DFT results

When a neutral vacant Zr site (Va(Zr)) in PdTiZr (P4/mmm) (54-atom cell, μi = μi(pure element)) is calculated with PBEsol, the defect formation energy is 3.25 eV. We ran BEEF-vdW on a neutral vacant Cu site (Va(Cu)) (next to 1 Au, 1 Cu and 6 Sn) in Sn6Cu3Au2Co (P3m1) (36-atom cell, μi = μi(pure element)) (remark: doubtful: it includes the strain energy of another functional's geometry) and found that its defect formation energy is -0.02 eV. When a neutral vacant Ni site (Va(Ni)) (next to 8 Al, 2 Ni and 2 Pt) in Al5Ni3PtTi (P1) (30-atom cell, μi = μi(pure element)) is calculated with r²SCAN+rVV10 (remark: doubtful: it includes the strain energy of another functional's geometry), the defect formation energy is 1.16 eV. We ran PBEsol on a neutral N vacancy (3-fold site) in NaHCN2 (Pbcm) (40-atom cell, from the pure elements) (remark: doubtful: the cell isn't fully relaxed) and found that its defect formation energy is 3.04 eV. When a neutral S vacancy in AgAlGeS4 (I-4) (35-atom cell, from the pure elements) is calculated with r²SCAN, the defect formation energy is 2.39 eV. When a neutral vacant vanadium site (Va(V)) (8-fold site) in V7Ta3Ge6 (P-62m) (32-atom cell, μi = μi(pure element)) is calculated with r²SCAN, the defect formation energy is 1.88 eV. We ran PET-OMat-S (machine-learned potential) on neutral antisite Sr on the Ba sublattice (Sr(Ba)) in SrBaSi (Pnma) (24-atom cell, μi = μi(pure element)) and found that its defect formation energy is 0.02 eV. We ran r²SCAN on a neutral B vacancy (site 2 of 2) in CaCr2B6 (Immm) (27-atom cell, from the pure elements) and found that its defect formation energy is 2.45 eV.